Simulation summary

compound, symmetry, functional, result
RuCoBr6, C2/m, rev-vdW-DF2, density of states within about 0.2 eV of the Fermi level 0.763 states/eV per atom; spin polarisation near the Fermi level -76.55 %; largest spin moment on one atom 1.179 μB
CuSrSb, P6_3/mmc, DFT (PBEsol), density of states within about 0.2 eV of the Fermi level 0.175 states/eV per atom